crystal & case & theory & remark & result \\
\hline
surface formed by adsorbing 10.6 Br per nm² on clean NiSi(010) (Miller indices in the Pnma cell whose shortest axis is b) & reaction HBr(g) → Br(surface) + 1/2 H2(g), lateral cell area of 1.13 nm² & rev-vdW-DF2//r2SCAN+rVV10 & not checked against measurements; a rebuilt layer, which a real surface needn't reach; the starting surface has a lower form & mean energy of reaction for building up this coverage from zero -1.01 eV \\
(101)-oriented alpha-cristobalite SiO$_{2}$ with 4.9 Q3 Si-OH surface sites per nm² & band of the bend of OH bonded to Si (the lower in wavenumber of 2 such; 2 modes per cell) at the reacting site after the step Hf-O-H* + HfCl4 → Hf-O-HfCl3* + HCl (earlier: HfCl4 binds at O-H and loses Cl as HCl, then H2O replaces the grafted group's Cl with OH, releasing HCl (three times)), lateral cell size 1.6 nm² & DFT-PBEsol & such values missed their lab check in r2SCAN+rVV10; the product may have lower forms; less sure, as it couples to atoms that were held & intensity-weighted ⟨ν̃_harm⟩ 866 cm^-1 \\
excess nitrogen atom in a-Ta$_{4}$N$_{5}$ & in one cell, at the highest saddle of the easiest endless path, with nearby atoms N 1.47, Ta 2.04, Ta 2.20, Ta 2.32, Ta 2.49 Å away & DFT-r2SCAN & a learned potential made the glass & Bader charge on N -1.02 e; estimated nitrogen partial volume v_N 8.4 Å3; maximum atomic displacement in the host (occurring for Ta) 0.25 Å \\
bare ruthenium(0001) & reaction [C5H6O2]H* + Ti(NMe2)4 → [C5H6O2]Ti(NMe2)3* + HNMe2 (Ti(NMe2)4 = tetrakis(dimethylamido)titanium) at a full inhibitor layer of acetylacetone (enol) (bound by Hacac → C5H7O2* + ½ H2; 2.5 per nm²), less one molecule per cell,, lateral cell area: 1.57 nm² & optB88-vdW//r2SCAN+rVV10 & not checked against measurements & ΔE‡ relative to the separated reactants -1.15 eV; ΔE, separated reactants → adsorbed products -1.53 eV; overall reaction energy, separated reactants to separated products -1.24 eV \\
SiHCl3 adsorbed on Ru/Si-terminated CsCl-type RuSi(110) & - & detailed balance with unit sticking on r2SCAN+rVV10//rev-vdW-DF2 & the same calculation in rev-vdW-DF2 missed its lab check on binding energies; some starts fell apart, so it may be short-lived & log10 of the rate constant for desorption in s⁻¹ at 200 °C 11.0; log10 of the rate constant for desorption in s⁻¹ at 300 °C 11.8; log10 of the rate constant for desorption in s⁻¹ at 400 °C 12.3 \\
Sc-doped layered hexagonal GaN (50% of cation sites, layers held flat) & wz (0001) in-plane lattice, ε$_{∥}$ = +1%, 1 SQS, Ga$_{24}$Sc$_{24}$N$_{48}$ & r2SCAN+rVV10 & not checked against measurements & a-axis lattice constant 3.417 Å; unit-cell parameter c 4.647 Å \\
antipolar orthorhombic (Pbca) HfO2 & clamped to the polar phase's (011) plane at +1% biaxial strain, in its own lowest orientation & HSE06 on r2SCAN+rVV10 geometries & not checked against measurements & calculated band gap 6.00 eV \\
helium–nickel neutral-atom pair in isolation & zero of energy at infinitely separated atoms, lowest electronic state obtained & scalar-relativistic PBE0 & not checked against measurements & interatomic potential at 0.05 Å 11065.8 eV; interatomic potential at 0.07 Å 6963.3 eV; interatomic potential at 0.1 Å 4096.3 eV; interatomic potential at 0.125 Å 2874.2 eV; interatomic potential at 0.15 Å 2114.2 eV; interatomic potential at 0.2 Å 1234.6 eV \\
Ga–N bond cleavage in Ga(OH)$_{2}$(H$_{2}$O)-NHGa(OH)$_{2}$(H$_{2}$O) (a cluster model of GaN) by OH⁻ in aqueous solution & 3 extra explicit H2O, [etchant] = 1 M, hydrolysis pathway & PBE0-D3(BJ)/SMD//B3LYP-D4 & this method missed its lab check; the metal has fewer neighbors than in many solids, so may react far more easily than its film; the metal may hold too few waters; ωB97M-V's barriers on metals are below measured ones; forms with a further bridge, which can be much lower, were left out & Gibbs free energy barrier at 25 °C (largest rise from the reactants or any preceding minimum) 65.5 kJ/mol; log10 of the Eyring rate constant per bond (s⁻¹) at 25 °C and 1 M etchant 1.3 \\
Pca2₁ Hf$_{0.5}$Zr$_{0.5}$O$_{2}$ with Y on 6.25% and Ta on 6.25% of the cation sites & no applied stress, random alloy modelled by one Hf$_{14}$Zr$_{14}$Y$_{2}$Ta$_{2}$O$_{64}$ SQS, single-domain, axis convention: 1 the longest axis, 3 parallel to P on the fluorite-referenced branch & DFT-HSE06 & not checked against measurements & piezoelectric coefficient d$_{33}$ -1.7 pm/V; piezoelectric coefficient d$_{31}$ -4.6 pm/V; piezoelectric coefficient d$_{32}$ -1.8 pm/V; piezoelectric coefficient d$_{15}$ -3.8 pm/V; piezoelectric coefficient d$_{24}$ 6.6 pm/V; d$_{33,f}$ with in-plane substrate clamping, along c -3.47 pm/V \\
gas-phase reaction SiH3(OSiH3) → SiH2(OSiH3) + H & - & a collision-limit estimate on r2SCAN-D4//PBE0-D3(BJ) & not checked against measurements & log10 of the upper-bound first-order rate constant (s⁻¹) in the high-pressure limit at 200 °C -23.4; log10 of the upper-bound first-order rate constant (s⁻¹) in the high-pressure limit at 300 °C -16.3; log10 of the upper-bound first-order rate constant (s⁻¹) in the high-pressure limit at 400 °C -11.2 \\
near-interface oxygen vacancy in a-Al$_{2}$O$_{3}$/a-InGaZn$_{4}$O$_{7}$ & 1.9 Å into the amorphous Al2O3 from interface 1, total charge +2, reaction: H in the O vacancy + H on a nearby anion → the vacancy + H2 & HISS & one path at one site in one model; not checked against measurements & reverse activation energy 0.64 eV \\
corundum-type Ga$_{2}$O$_{3}$ & point defect Li$_{\mathrm{i}}$, q = +1, w/o free-carrier scattering, directional avg. & r2SCAN + T-matrix and Boltzmann transport & this method missed its lab check on dopants that give free carriers; the defect's scattering is probably a little low & defect concentration for a 10% reduction in lattice thermal conductivity at 300 K 1.8e+20 per cm³ \\
underdense amorphous InGaZnO$_{4}$ of density 4.75 g/cm³ & Ga atom (bonded to 4 O; to 5 O without the defect; 2.20 Å from the defect) at an O vacancy (charge 0; the missing O was bonded to 1 In, 1 Ga and 2 Zn; nearest metals Zn at 2.1 Å, Ga at 2.2 Å, In at 2.3 Å, Zn at 2.4 Å and Zn at 3.0 Å) & HSE06 on r2SCAN geometries & such values missed their lab check; a learned potential made the glass & ⁷¹Ga quadrupole coupling C_Q (eQV_zz/h) 27.9 MHz \\
(benzene)(1,3-cyclohexadiene)ruthenium adsorbed on Si(100)-(2×1), with one Cl on each dimer atom & intact molecule, surface coverage 0.85 nm^-2 & rev-vdW-DF2//r2SCAN+rVV10 & not checked against measurements; the gap nearly closes, so it's sensitive to the cell and method & adsorption energy (negative if bound) -0.52 eV \\
amorphous SiCN:H dielectric whose H atomic fraction is 39% (represented by Si$_{36}$N$_{22}$C$_{28}$H$_{54}$) & reaction Si-H + HCl → Si-Cl + H2 of one molecule with one Si-H bond, scissile bond 1.49 Å, one site picked for a low-lying TS, Si reaction center bound to 1 H, 1 N and 2 C, departing H bound to 1 Si & PBE0-D3(BJ) on r2SCAN+rVV10 geometries & the same calculation in r2SCAN+rVV10 missed its lab check on reaction energies; the glass is a bond-switching model & reaction energy E$_{rxn}$ (w.r.t. the isolated molecule and bare glass, by-product outgassed, negative if downhill) -1.10 eV \\